Calculated properties

Calculations on the (Ge_Zr + La_Zr) complex in monoclinic zirconium dioxide (#14) (charge 0, spin 1/2, about C1 symmetry, nucleus: Zr with 7 O at 2.02 to 2.37 Å, 2.13 Å from the atom with the most spin) with r2SCAN on HSE06 geometries (remark: a lower, rearranged state exists) yield a ⁹¹Zr nuclear quadrupole coupling constant (NQCC) of -41.6 MHz and a N↑ − N↓ in the atom's Voronoi cell of -0.016 electrons.
Calculations on W on Hf's site in HfZrO4 (Pc) (polar orthorhombic phase, Hf and Zr in alternate (001) planes, charge -2, spin 1, about C1 symmetry, nucleus: Zr with 7 O at 2.04 to 2.27 Å, 3.42 Å from the atom with the most spin) with DD-PBE0 on HSE06 geometries (remark: not checked against measurements; this charge is never the stable one) yield a ⁹¹Zr nuclear quadrupole coupling constant (NQCC) of 19.0 MHz.